β-CsCl, S<sub>Cl</sub> center, substitution level 1/16 | hybrid DFT (HSE06) | calculated largest gap near E<sub>F</sub>: 2.786 eV | calculated E<sub>gap</sub> (HOMO-LUMO): 1.915 eV | net spin magnetic moment per cell: 1 Bohr magnetons | largest local spin magnetic moment μ<sub>spin</sub>: 0.508 Bohr magnetons; vs lab value: undoped CsCl (CsCl type, Pm-3m): band gap 8.3 eV (mostly low-temperature values)
rhombohedral Al2GaInO6 (space group R3) | DFT (LDA) | formation energy from the elements: -2.64 eV/atom
zinc-blende GaN(110) surface (space group F-43m, cubic), 4.8 Å thick | hybrid DFT (HSE06) | ionisation energy: 6.32 eV; vs lab value: GaN (P63mc): ionisation energy 7.5 eV (p-type; sum of electron affinity and band gap)
C15 HfV<sub>2</sub>, Ta<sub>Hf</sub> center, substitution level 1/8 | DFT (PBEsol) | density of states within about 0.4 eV of the Fermi energy: 1.860 states/eV per atom
ZrCuSiAs (space group P4/nmm), (100) surface, 7.3 Å film | DFT (r2SCAN) (remark: doubtful: it includes the strain energy of another functional's geometry) | surface energy σ: 1.72 J m⁻²
CoF<sub>3</sub>(10-10) surface (space group R-3c, rhombohedral), 7.4 Å thick | DFT (r2SCAN) (remark: not the ground state) | largest local spin magnetic moment μ<sub>spin</sub>: 3.104 Bohr magnetons
LaYO<sub>3</sub> (space group R32, rhombohedral), Sr<sub>Y</sub> center, substitution level 1/6 | r²SCAN+rVV10 | calculated largest gap near E<sub>F</sub>: 4.302 eV | calculated E<sub>gap</sub> (HOMO-LUMO): 0.000 eV
RbHg<sub>2</sub> (space group Imma, orthorhombic) | DFT (PBE) | density of states within about 0.2 eV of the Fermi energy: 0.575 states/eV per atom
β-Si<sub>3</sub>N<sub>4</sub>(0001) surface, 4.4 Å thick | PET-OMat-S (machine-learned potential) | surface energy σ: 2.82 J m⁻²; vs lab value: Si3N4 (phase not stated): mean surface energy 1.8 J/m² (powder, clean, not oxidised)
SeS (space group P4/mmm, tetragonal) | DFT (LDA) | mean atomic volume: 18.9 A^3/atom
double perovskite Sr<sub>2</sub>MgWO<sub>6</sub> (space group I4/m, tetragonal), neutral v<sub>Mg</sub> center, 40-atom supercell, referenced to the pure elements | DFT (LDA) | E<sub>form</sub>: 9.98 eV
AuTl2 (space group I4/mcm), (101) surface, 8.9 Å film | DFT (PBEsol) | work function Φ: 3.79 eV
wurtzite SiC(10-10) surface, film thickness: 16.1 Å, termination: H | HSE06@PBE | ionisation energy: 5.51 eV
V<sub>3</sub>Ga(010) surface (space group Cmmm, orthorhombic), 8.3 Å thick | DFT (PBE) | density of states within about 0.2 eV of the Fermi energy: 1.006 states/eV per atom
Al2O3, (0001) film, about 11 Å thick, with Y for the outermost Al | DFT (PBEsol) | mean NN distance: 1.858 Å | thickness excluding van der Waals radii: 10.40 Å | nearest-neighbour distance from a substitution site to the rest of the slab: 2.013 Å
sulvanite-type Cu3TaSe4 (space group P-43m) | DFT (r2SCAN) | calculated largest gap near E<sub>F</sub>: 1.782 eV | calculated E<sub>gap</sub> (HOMO-LUMO): 1.782 eV; vs lab value: band gap 2.35 eV (sulvanite)
ScYN<sub>2</sub> (space group P4/mmm, tetragonal) | DFT (PBEsol) | cell length a: 3.315 Å | cell parameter along the c axis: 4.674 Å
InGa<sub>2</sub>Al<sub>3</sub>Te<sub>6</sub>, Zn<sub>Ga</sub> center in a sheet, substitution level 1/6 | DFT (r2SCAN) (remark: doubtful) | E<sub>vac</sub> − E<sub>CBM</sub>: 4.80 eV
B1 YN(110) surface, 6.9 Å thick | DFT (PBE) | E<sub>vac</sub> − E<sub>CBM</sub>: 1.91 eV
Y2Ni8GaAl (space group Cmmm) | DFT (r2SCAN) | density of states within about 0.4 eV of the Fermi energy: 0.608 states/eV per atom
MgCdSn<sub>2</sub>O<sub>6</sub> (space group R3, rhombohedral), In<sub>Sn</sub> center (site 2 of 2), In doping level: 25% | RPBE | calculated E<sub>gap</sub> (HOMO-LUMO): 0.000 eV
C40 NbSi<sub>2</sub>(0001) surface, 6.6 Å thick | DFT (r2SCAN) (remark: doubtful: it includes the strain energy of another functional's geometry) | surface energy σ: 2.37 J m⁻²
Sc<sub>3</sub>In<sub>2</sub>AlN<sub>6</sub>(100) surface (space group C2/m, monoclinic), 9.5 Å thick | revPBE (remark: doubtful: it includes the strain energy of another functional's geometry) | surface energy σ: 1.73 J m⁻²
Al<sub>2</sub>GeSiO<sub>7</sub>(010) surface (space group Cm, monoclinic), 7.8 Å thick | DFT (PBEsol) | ionisation energy: 7.41 eV